DFT results

Within rev-vdW-DF2, ring-opening of surface-bound cyclo[CCCCHCH] into CCHCHCC* on the silicon/titanium-terminated (0001) facet of Ti5Si3 (remark: the program warned about an electronic state) is found to have a carbon–carbon distance in the transition structure (bond being broken) of 2.06 Å, a transition-state imaginary-mode wavenumber with immobile slab atoms, sign dropped of 255 1/cm, a Bader charge on the adsorbate in the transition state (net) of -2.46 e and a zero-point energy correction to the forward activation energy of -0.07 eV.

decomposition of adsorbed CC(O)O to adsorbed CO2 and adsorbed atomic carbon on the Pt(111) surface was studied in rev-vdW-DF2, where its carbon–carbon distance in the transition structure (bond being broken) equals 1.69 Å, its transition-state imaginary-mode wavenumber with immobile slab atoms, sign dropped equals 264 1/cm, its Bader charge on the adsorbate in the transition state (net) equals -0.49 e and its zero-point energy correction to the forward activation energy equals -0.07 eV.

the dissociation of adsorbed CHCHCHCHCH into adsorbed CHCHCH and C2H2 on the Al-terminated NiAl(100) surface was studied in rev-vdW-DF2, where its carbon–carbon distance in the transition structure (bond being broken) equals 2.22 Å, its transition-state imaginary-mode wavenumber with immobile slab atoms, sign dropped equals 266 1/cm, its Bader charge on the adsorbate in the transition state (net) equals -3.66 e and its zero-point energy correction to the forward activation energy equals -0.06 eV.

the dissociation of adsorbed CHCHCH into adsorbed C2H2 and CH on the Al-terminated Ni2Al3(10-11) surface was studied in rev-vdW-DF2 (remark: a much lower path may exist), where its carbon–carbon distance in the transition structure (bond being broken) equals 1.85 Å, its transition-state imaginary-mode wavenumber with immobile slab atoms, sign dropped equals 228 1/cm, its Bader charge on the adsorbate in the transition state (net) equals -3.61 e and its zero-point energy correction to the forward activation energy equals -0.11 eV.

Within rev-vdW-DF2, CCHCHCHC* dissociation into CHCHC* and CHC* on O-precovered Rh(211) (5.6 O/nm²) (surface cell area 1.07 nm²) (remark: the layer rearranges into a higher form than its reference, and a lower one may exist; the search may have missed a lower arrangement of the layer) is found to have a carbon–carbon distance in the transition structure (bond being broken) of 2.27 Å, a transition-state imaginary-mode wavenumber with immobile slab atoms, sign dropped of 233 1/cm, a Bader charge on the adsorbate in the transition state (net) of -0.72 e and a zero-point energy correction to the forward activation energy of -0.12 eV.

Within rev-vdW-DF2, dissociation of adsorbed C2H2 into 2 adsorbed CH on the Co/Si-terminated CoSi2(110) surface is found to have a carbon–carbon distance in the transition structure (bond being broken) of 2.54 Å, a transition-state imaginary-mode wavenumber with immobile slab atoms, sign dropped of 290 1/cm, a Bader charge on the adsorbate in the transition state (net) of -2.77 e and a zero-point energy correction to the forward activation energy of -0.11 eV.